Calculated properties

Formula & System & Method & Remark & Hf 4f7/2 core ionization energy (relative to the vacuum level of the surface with no adsorbate, calibrated using one experimental peak) [eV] \\
\hline
amine-functionalized monoclinic HfO2(001) bearing 3.8 bridging NH2 and 3.8 bridging OH groups per square nanometer & surface Hf atom (bonded to 6 O and N, and to F of the adsorbate; 1.5 Å below the adsorbate-free surface's top heavy atom) beside intact adsorbed BF3, coverage 0.95 per nm² & PBEsol ΔSCF on r²SCAN+rVV10 geometries & its lab check passed, but had no case like this; the surface is metastable, as it has a lower form; its calibration, in a metal, may not carry over; less sure for a transition metal in a compound & 20.78 \\